Calculated properties

At the DFT (r2SCAN) level, tetragonal Sc4PtIn3 (#123) shows a near-Fermi-level density of states (DOS, window half-width ≈ 0.4 eV) of 0.756 states/eV per atom.
According to LAK, orthorhombic Zr2Ru3NiSi3 (#38) has a near-Fermi-level density of states (DOS, window half-width ≈ 0.4 eV) of 0.556 states/eV per atom.
At the DFT (PBEsol) level, Sr6HfO8 (Fm-3m) shows a modulus of rigidity (Hill average) of 59.20 GPa, a Hill-averaged Young's modulus of 146.8 GPa, an elastic tensor component C11 of 179.0 GPa, an elastic tensor component C12 of 51.53 GPa, an elastic tensor component C44 of 56.36 GPa and a Poisson's ratio νH in the Hill approximation of 0.240.
At the GAM level, a neutral missing Co atom (14-fold site) in tetragonal RuCo2Ni3Al6 (#107) (simulation box of 24 atoms) shows a near-Fermi-level density of states (DOS, window half-width ≈ 0.4 eV) of 0.454 states/eV per atom, a spin polarisation near the Fermi level of -9.40 %, a total magnetic moment per cell of 2.526 μB and a largest atomic spin magnetic moment of 0.916 μB.
At the PET-OMAD-S (machine-learned potential) level, rhombohedral ordered Cd0.2Zn0.8S0.4Te0.6 (#160) shows a bulk elastic modulus of 54 GPa.
At the PET-OMat-S (machine-learned potential) level, an Al-for-B substitution in CeCo4B4-type YRh4B4 (sublattice concentration 1/16) shows a substitutional energy of -0.25 eV.
According to PBEsol+DMFT, Y2Ni2Si (C2/m) has a largest paramagnetic-state d-shell local moment at long times of 0.047 μB, a largest unscreened (instantaneous) d-shell local moment of 0.998 μB and a quasiparticle mass renormalisation of 1.094.
According to hybrid DFT (HSE06), orthorhombic Ru2SnPb3 (#42) has a polycrystalline longitudinal elastic wave velocity vl of 3.814 km s⁻¹, a transverse wave speed cT in a polycrystalline solid of 2.036 km s⁻¹ and an elastic-constant Debye temperature TD of 246.1 K.
At the DFT (r2SCAN) level, tetragonal boron phosphide (#136) shows a modulus of rigidity (Hill average) of 133.6 GPa, a Hill-averaged Young's modulus of 311.9 GPa, an elastic tensor component C11 of 328.3 GPa, an elastic tensor component C12 of 81.47 GPa, an elastic tensor component C13 of 39.82 GPa and an elastic tensor component C33 of 430.9 GPa. In experiments on BP (F-43m), the shear modulus is 136 GPa and the Young's modulus is 324 GPa.
According to hybrid DFT (HSE06), a Ni-for-Ga substitution (site 2 of 2) in β-digallium triselenide (#9) (sublattice concentration 1/12) has a substitutional energy of 1.46 eV.
According to DFT (PBEsol), Fr2NiF4 (I4/mmm) has a volume of 24.7 Å3/atom.
According to DFT (PBEsol), a Br-for-S substitution (site 1 of 4) in monoclinic YInGeS4 (#4) (sublattice concentration 1/16) has a total magnetic moment per cell of 1 μB and a largest atomic spin magnetic moment of 0.187 μB.
According to DFT (r2SCAN), a Br-for-O substitution (next to 4 Ta) in trigonal Mg3Ta6O11 (#164) (sublattice concentration 1/22) has a substitutional energy of 7.77 eV.
At the DFT (PBEsol) level, a neutral O interstitial in rhombohedral YInSe2 (#160) (supercell size: 28 atoms, reference: pure elements) shows a formation energy E_f of -2.30 eV.
At the DFT (r2SCAN) level, a (010)-oriented surface of monoclinic CdSbO2Cl (#11) (12.0 Å slab) shows a surface energy γ of 0.52 J m⁻².
According to hybrid DFT (HSE06), a (10-10)-oriented surface of hexagonal HfOsAs (#189) (16.9 Å slab) (remark: doubtful: it includes the strain energy of another functional's geometry) has a surface energy γ of 2.19 J m⁻².
At the r2SCAN+rVV10 level, a (311)-oriented surface of fluorite-type PtSn2 (9.7 Å slab) shows a work function φ of 4.64 eV.
At the r2SCAN+rVV10 level, a neutral missing Cr atom (site 2 of 4) in trigonal Ta3Cr8Ga (#156) (simulation box of 36 atoms) shows a near-Fermi-level density of states (DOS, window half-width ≈ 0.4 eV) of 0.806 states/eV per atom.
According to DFT (PBEsol), hexagonal Zr4ZnGaC2 (#187) has a near-Fermi-level density of states (DOS, window half-width ≈ 0.4 eV) of 0.585 states/eV per atom.
According to r2SCAN+SOC, Na substituting for Ag in Ti2Ag (I4/mmm) (11.1% Na) has a near-Fermi-level density of states (DOS, window half-width ≈ 0.4 eV) of 0.787 states/eV per atom.
According to MS-PBEl, a (010) film of Pt5In (about 8 Å thick ({110} on the underlying cubic axes), with Rh for the outermost Pt) (remark: doubtful) has a work function φ of 4.23 eV.
According to vdW-DF2, rhombohedral PrC3O6H3 (#160) has a largest atomic spin magnetic moment of 1.879 μB.
According to PET-OMat-S (machine-learned potential), orthorhombic ordered InP0.25As0.25Sb0.5 (#38) has a transverse wave speed cT in a polycrystalline solid of 2.040 km s⁻¹ and an elastic-constant Debye temperature TD of 212.8 K.
At the DFT (r2SCAN) level, a Ca-for-Ag substitution (site 4 of 4) in monoclinic Ag4CdGe2S7 (#9) (sublattice concentration 1/8) shows a substitutional energy of -2.75 eV.
At the LAK level, an Ir-for-Co substitution in tetragonal MgCoGe (#129) (sublattice concentration 1/8) (remark: doubtful: it includes the strain energy of another functional's geometry) shows a substitutional energy of -1.19 eV.
According to PET-MAD-S 1.6+D3(BJ) (machine-learned potential), monoclinic LiCdI3 (#12) has a volume of 36.4 Å3/atom.
According to DFT (PBEsol), rhombohedral NaAcPo2 (#166) (remark: without LO-TO splitting) has a highest phonon wavenumber at q = 0 (without LO–TO splitting) of 135 1/cm.
At the DFT (r2SCAN) level, a neutral N vacancy (next to 1 In and 5 Sc) in YSc4In3N8 (C2/m) (32-atom cell, from the pure elements) shows a formation energy E_f of 3.63 eV.
At the hybrid DFT (HSE06) level, trigonal PdTl2F6 (#164) (remark: doubtful: two programs disagree under PBEsol) shows a c of 4.988 Å.
At the PBEsol+SOC level, a (11-20)-oriented surface of hexagonal BaPdAs (#187) (6.5 Å slab) shows a near-Fermi-level density of states (DOS, window half-width ≈ 0.2 eV) of 1.067 states/eV per atom.
According to DFT (PBEsol), tetragonal LaPd6Sb (#123) has a near-Fermi-level density of states (DOS, window half-width ≈ 0.4 eV) of 0.360 states/eV per atom.
According to hybrid DFT (HSE06), a (100)-oriented surface of tetragonal Si7C (#121) (12.9 Å slab) (remark: doubtful: it includes the strain energy of another functional's geometry) has a surface energy γ of 1.88 J m⁻².